Calculated properties

With r2SCAN, we obtain for Zn substituting for Al (14-fold site) in La-Cu-Al compound LaCu4Al8 in C2/m, monoclinic (1 out of 16) a mean density of states in a window of roughly ±0.4 eV centred on EF of 0.246 states/eV per atom.
Calculations on Zn substituting for Ag (site 1 of 3) in Sr-Mg-Ag compound SrMg2Ag9 in C2/m, monoclinic (1 out of 27) with HSE06 yield a mean density of states in a window of roughly ±0.4 eV centred on EF of 0.285 states/eV per atom.
With r2SCAN, we obtain for the Zr-Zn-In compound Zr4Zn2In5 in P2/m, monoclinic a mean density of states in a window of roughly ±0.4 eV centred on EF of 0.399 states/eV per atom.
Calculations on palladium cobalt copper oxide (Pd2CoCuO4) in P2/m, monoclinic with AM05 yield a mean density of states in a window of roughly ±0.4 eV centred on EF of 0.717 states/eV per atom.
Calculations on silver manganese tin selenide (AgMnSnSe4) in Imma, orthorhombic with r2SCAN yield a mean density of states in a window of roughly ±0.4 eV centred on EF of 0.300 states/eV per atom, a spin polarization ratio near the Fermi energy of 69.15 % and a largest local magnetic moment (spin contribution) of 4.077 Bohr magnetons.
With r2SCAN+SOC, we obtain for Ga4Al4N7As in Cm a mean density of states in a window of roughly ±0.4 eV centred on EF of 0.032 states/eV per atom.
Calculations on europium selenide (EuSe2) in Immm, orthorhombic with r2SCAN yield a mean density of states in a window of roughly ±0.4 eV centred on EF of 1.231 states/eV per atom, a spin polarization ratio near the Fermi energy of 83.44 % and a largest local magnetic moment (spin contribution) of 6.219 Bohr magnetons.
With HSE06, we obtain for Bi substituting for Si (9-fold site) in lanthanum palladium silicide (LaPd6Si4) in P-6m2, hexagonal (1 out of 12) a mean density of states in a window of roughly ±0.4 eV centred on EF of 0.373 states/eV per atom.
With LDA, we obtain for a neutral Ni-on-Sc antisite in Sc-Ni-Al compound Sc2NiAl8 in P4/mmm, tetragonal (calculated in a cell of 44 atoms) a mean density of states in a window of roughly ±0.4 eV centred on EF of 0.344 states/eV per atom.
Calculations on Cd substituting for Sc in Sc2WRh9 in P4/mmm (1 in 8) with HSE06 yield a mean density of states in a window of roughly ±0.4 eV centred on EF of 0.537 states/eV per atom.
With r2SCAN, we obtain for a neutral As vacancy (next to 4 Al) in GaAl3N2As2 in P3m1 (32-atom cell) a mean density of states in a window of roughly ±0.4 eV centred on EF of 0.112 states/eV per atom.
With r2SCAN+rVV10, we obtain for the Zr-Ir-Ga compound Zr5IrGa2 in I4/mmm, tetragonal a mean density of states in a window of roughly ±0.4 eV centred on EF of 0.802 states/eV per atom.
Calculations on W substituting for Ti in Heusler TiCo2Al (12.5% W substitution) with r2SCAN yield a mean density of states in a window of roughly ±0.4 eV centred on EF of 0.331 states/eV per atom, a spin polarization ratio near the Fermi energy of 90.58 %, a net spin magnetic moment per cell of 9.999 Bohr magnetons and a largest local magnetic moment (spin contribution) of 0.938 Bohr magnetons.
With N12, we obtain for Y4Ni8AlGaGe6 in I-42m a mean density of states in a window of roughly ±0.4 eV centred on EF of 0.607 states/eV per atom.
Calculations on scandium titanium nitride (Sc3Ti5N8) in R-3m, rhombohedral with r2SCAN yield a mean density of states in a window of roughly ±0.4 eV centred on EF of 0.351 states/eV per atom.
Calculations on a neutral C interstitial in iridium palladium nickel silicide (IrPd3Ni4Si8) in Cm, monoclinic (calculated in a cell of 32 atoms) with r2SCAN yield a mean density of states in a window of roughly ±0.4 eV centred on EF of 0.285 states/eV per atom.
With PBEsol, we obtain for Pb substituting for Ga in Ga-Al compound GaAl5 in P-3m1, trigonal (1 out of 4) a mean density of states in a window of roughly ±0.4 eV centred on EF of 0.426 states/eV per atom.
Calculations on a neutral La vacancy in La-Rh-Al compound LaRhAl5 in P4/mmm, tetragonal (calculated in a cell of 28 atoms) with r2SCAN yield a mean density of states in a window of roughly ±0.4 eV centred on EF of 0.336 states/eV per atom.
Calculations on a neutral Cr vacancy in V-Mo-Cr compound V2MoCr in P4/mmm, tetragonal (calculated in a cell of 32 atoms) with N12 yield a mean density of states in a window of roughly ±0.4 eV centred on EF of 1.017 states/eV per atom.
With r2SCAN, we obtain for a neutral C vacancy (site 2 of 2) in Zr5C4N in Immm, orthorhombic (calculated in a cell of 30 atoms) a mean density of states in a window of roughly ±0.4 eV centred on EF of 0.198 states/eV per atom.
With rev-vdW-DF2, we obtain for a neutral H interstitial in Nb-Pt-Sn compound NbPt6Sn in P4/mmm, tetragonal (calculated in a cell of 32 atoms) a mean density of states in a window of roughly ±0.4 eV centred on EF of 0.614 states/eV per atom.
With HISS, we obtain for zirconium aluminum phosphide (Zr6Al2P) in P-62m, hexagonal a mean density of states in a window of roughly ±0.4 eV centred on EF of 0.472 states/eV per atom.
With PBEsol, we obtain for a neutral Fe vacancy (site 1 of 6) in Mn-Fe-Co-Pt compound MnFe9CoPt in P4mm, tetragonal (calculated in a cell of 24 atoms) a mean density of states in a window of roughly ±0.4 eV centred on EF of 1.048 states/eV per atom, a spin polarization ratio near the Fermi energy of 7.35 %, a net spin magnetic moment per cell of 46.06 Bohr magnetons and a largest local magnetic moment (spin contribution) of 2.670 Bohr magnetons.
Calculations on Gd substituting for Zr in AlB2-type ZrB2 (1 out of 8) with v2-sregTM yield a mean density of states in a window of roughly ±0.4 eV centred on EF of 0.109 states/eV per atom, a spin polarization ratio near the Fermi energy of -2.65 %, a net spin magnetic moment per cell of 7.032 Bohr magnetons and a largest local magnetic moment (spin contribution) of 6.793 Bohr magnetons.